Calculated properties

At the DFT-HSE06 level, Ag5Te2Cl (C2/m) (on the lattice of Ag5Se2Cl) shows an average nearest-neighbor distance ⟨dNN⟩ of 2.717 Å and a mean Te-site bond distance (CN = 5) of 2.737 Å.
According to DFT-HSE06, ferroelectric TaLiO₃ (+1.12% shear strain between [0001] and [11-20]) has an average nearest-neighbor distance ⟨dNN⟩ of 1.935 Å, a minimum distance from O to its nearest neighbors of 1.907 Å and a distance from O to its farthest first-shell neighbor of 2.291 Å.
At the DFT-r2SCAN level, LiCo₂Si (Fm3̄m, no. 225) (on the lattice of Co2FeSi) shows an average nearest-neighbor distance ⟨dNN⟩ of 2.425 Å and a mean Li-site bond distance (CN = 8) of 2.425 Å.
According to DFT-r2SCAN, Sn₆Ni₃CoY (Cm, no. 8) (-3% biaxial strain in the (001) plane, other dimensions held) has an average nearest-neighbor distance ⟨dNN⟩ of 2.507 Å, a minimum distance from Y to its nearest neighbors of 3.113 Å and a distance from Y to its farthest first-shell neighbor of 3.624 Å.
At the DFT-HSE06 level, Al₂Cd₃Se₆ (R3, no. 146) (on the lattice of Zn3Al2Se6) shows an average nearest-neighbor distance ⟨dNN⟩ of 2.414 Å and a mean Cd-site bond distance (CN = 4) of 2.567 Å.
According to DFT-r2SCAN, ZrTeF₂ (Pmmn, no. 59) (on the lattice of ThTeF2) has an average nearest-neighbor distance ⟨dNN⟩ of 2.527 Å and a mean Zr-site bond distance (CN = 6) of 2.463 Å.
At the DFT-PBEsol level, PtCu (C2) (on the lattice of NiCu) shows an average nearest-neighbor distance ⟨dNN⟩ of 2.427 Å and a mean Pt-site bond distance (CN = 12) of 2.487 Å.
At the DFT-HSE06 level, Al₂S₃ (Cm, no. 8) (on the lattice of Ga2S3) shows an average nearest-neighbor distance ⟨dNN⟩ of 2.213 Å and a mean Al-site bond distance (CN = 4) of 2.269 Å.
According to DFT-r2SCAN, Co₄V₃ZrGe₄ (Pm, no. 6) (on the lattice of V3WCo4Ge4) has an average nearest-neighbor distance ⟨dNN⟩ of 2.360 Å and a mean Zr-site bond distance (CN = 15) of 2.852 Å.
According to DFT-HSE06, ordered In₀.₅Sc₀.₅BN₂ (P3m1, no. 156) (on the lattice of InAlB2N4) has an average nearest-neighbor distance ⟨dNN⟩ of 1.682 Å and a mean Sc-site bond distance (CN = 4) of 1.930 Å.
At the DFT-HSE06 level, LN-type TiZnO₃ (+0.75% shear strain between [0001] and [1-100]) shows an average nearest-neighbor distance ⟨dNN⟩ of 1.886 Å, a minimum distance from Ti to its nearest neighbors of 1.850 Å and a distance from Ti to its farthest first-shell neighbor of 1.854 Å.
According to r²SCAN+D3(BJ), Co2S (Cmcm) (+1.5% shear strain between [001] and [100]) has an average nearest-neighbor distance ⟨dNN⟩ of 2.148 Å, a minimum distance from S to its nearest neighbors of 2.141 Å and a distance from S to its farthest first-shell neighbor of 2.161 Å.